First-principles data

Compound & System & Theory & Remark & Segregation energy at the most favourable site relative to the corresponding bulk TiSi$_{2}$ site, negative if bound [eV] \\
\hline
Mg substituted for Si at the (011) twin boundary in TiSi$_{2}$ (C54 structure) & 0.88 at./nm² of solute, a < b < c & DFT (r2SCAN) & not checked against measurements; the solute's site lies off the boundary plane & 0.02 \\